Calculated properties

When rhombohedral Pb2DyUS6 [R3, no. 146] is calculated with r²SCAN+rVV10, the mean electron mass is 5.90 m_e.